| Crystal | Space group | Case | Functional | Remark | Result |
|---|---|---|---|---|---|
| Pt<sub>2</sub>SnSb<sub>3</sub> | Pm | - | r²SCAN | - | electronic density of states near the Fermi level (within about 0.4 eV) 0.250 states/eV per atom |
| BaPdTe(1 1 0) surface | I4<sub>1</sub>md | 11.4 Å film | r²SCAN | - | E<sub>surf</sub> 0.54 J m⁻² |
| Sn<sub>3</sub>WSe<sub>8</sub> | P-3m1 | - | rVV10 | - | electronic density of states near the Fermi level (within about 0.4 eV) 0.547 states/eV per atom |
| Ru<sub>2</sub>IrSi<sub>3</sub> | P4/mmm | - | r²SCAN+SOC | - | calculated VBM–CBM gap 0.00 eV |
| SrAgTaS<sub>4</sub>(1 0 0) surface | P2<sub>1</sub>/m | 11.8 Å film | GAM | - | valence band maximum below the vacuum level 5.91 eV |
| Sc<sub>5</sub>MnCu<sub>4</sub>(1 0 1) surface | P4/mmm | 12.5 Å film | HISS | - | calculated VBM–CBM gap 0.00 eV |
| ScInSnF<sub>6</sub> | P3 | 2D sheet, 1 layer | HSE12s | - | calculated VBM–CBM gap 4.78 eV |
| PbBrI(0 0 1) surface | Pnma | 10.6 Å film | r²SCAN+rVV10 | - | valence band maximum below the vacuum level 6.75 eV |
| CaOBr | C2/m | - | MACE-MPA-0+D3(BJ) (machine-learned potential) | - | cell volume per atom 21.7 A^3/atom |
| Au<sub>3</sub>CuIn | - | film with its surfaces parallel to the (100) planes, about 8 Å thick (on the ordered crystal's own axes), with Ga for the outermost In | r²SCAN | - | electronic density of states near the Fermi level (within about 0.2 eV) 0.303 states/eV per atom |
| Sn2Si6C7Ge | Cm | B substituting for C (site 2 of 7), 1 in 14 | HSE06 | doubtful: the cell isn't fully relaxed | substitution energy -0.01 eV |
| BiVO4 | C2 | (100) surface, 6.3 Å film | r²SCAN | - | electron affinity (EA) 4.66 eV |
| CoCuAl2 | Cmme | - | r²SCAN | - | electronic density of states near the Fermi level (within about 0.4 eV) 0.148 states/eV per atom; modulus of rigidity (Hill average) 98.23 GPa; isotropic Young's modulus in the Voigt–Reuss–Hill (VRH) scheme 245.6 GPa; ν<sub>VRH</sub> 0.250; polycrystalline P-wave velocity 6.991 km s⁻¹; polycrystalline transverse sound velocity 4.035 km s⁻¹ |
| CaNbB<sub>4</sub> | - | film with its surfaces parallel to the (11-20) planes, about 8 Å thick, with Sr for the outermost Ca | HISS | - | electronic density of states near the Fermi level (within about 0.2 eV) 0.298 states/eV per atom |
| TaNb2Mo3 | P4/mmm | - | SevenNet-0 (machine-learned potential) | - | cell volume per atom 17.0 A^3/atom |
| ZnN6 | C2 | neutral N vacancy (site 8 of 8), 42-atom cell, Zn-rich | HSE06 | - | energy of formation 0.32 eV |
| MnCo<sub>4</sub>Ga<sub>5</sub>(1 1 0) surface | P4/mmm | 7.9 Å film | r²SCAN | - | E<sub>surf</sub> 1.44 J m⁻² |
| VCr(0 1 0) surface | Cmmm | 8.3 Å film | r²SCAN+rVV10 | - | work function Φ 5.07 eV |
| RuInO<sub>4</sub>(0 1 0) surface | P2/c | 11.4 Å film | HSE06 | not the ground state; doubtful: two programs disagree under PBEsol | magnetization M 0.50 μ_B/atom |
| Ag<sub>8</sub>Cu(0 0 1) surface | P-1 | 12.2 Å film | PBEsol | - | E<sub>surf</sub> 1.20 J m⁻² |
| TiNiAl<sub>2</sub> | P4/mmm | - | PBEsol+SOC | - | calculated VBM–CBM gap 0.00 eV |
| arsenopyrite-type RhSb<sub>2</sub> | - | - | PET-OMat-S (machine-learned potential) | - | formation energy -0.44 eV/atom |
| LaYCu<sub>2</sub> | Fm-3m | Co<sub>Cu</sub> center, 1 in 16 | AM05 | - | electronic density of states near the Fermi level (within about 0.4 eV) 0.877 states/eV per atom |
| Ti<sub>2</sub>CoPd | Cmmm | - | HSE06 | - | cell volume per atom 14.0 A^3/atom |
| Al<sub>3</sub>NiPt | P3m1 | - | MACE-MPA-0 (machine-learned potential) | - | energy of mixing ΔE<sub>mix</sub> (reference states: Al<sub>3</sub>Ni<sub>2</sub> and Al<sub>3</sub>Pt<sub>2</sub>, both in space group P-3m1) 11.96 meV per atom |
| YRuIn3 | Pm-3m | neutral Y vacancy, 30-atom cell, from the pure elements | r²SCAN | - | energy of formation 2.00 eV |
| Mg<sub>2</sub>Pt<sub>3</sub>Pd<sub>2</sub> | C2/m | Cu<sub>Pt</sub> center (next to 3 Mg, 5 Pd and 4 Pt), 1 in 12 | PBEsol | - | electronic density of states near the Fermi level (within about 0.4 eV) 0.571 states/eV per atom |
| C54-TiSi<sub>2</sub> | - | Rh<sub>Ti</sub> center, 25% Rh | PBEsol+DMFT | - | largest lasting magnetic moment of any d shell in the paramagnetic regime 0.000 μ_B; maximum equal-time d-shell moment 1.646 μ_B |
| Ga<sub>3</sub>Al<sub>2</sub>N<sub>2</sub>P<sub>3</sub>(0 1 0) surface | Cm | 7.1 Å film | PET-OMAD-S (machine-learned potential) | - | E<sub>surf</sub> 0.90 J m⁻² |
| copper(II) tetracyanoborate (CuB2C8N8) | C2/m, #12 | freestanding sheet, 1 layer | HSEsol | - | electron affinity (EA) 6.07 eV |
| monoclinic Ba<sub>2</sub>BiTaO<sub>6</sub> | - | Nb<sub>Bi</sub> center, 1 in 4 | PBEsol | - | total spin moment per cell 1.999 μ_B; maximum local spin moment 0.807 μ_B |
| KLaO<sub>2</sub> | P6<sub>3</sub>/mmc | Ca<sub>K</sub> center, 1 in 8 | MS1 | - | calculated largest energy gap near the Fermi level 4.036 eV; calculated HOMO-LUMO gap 0.000 eV |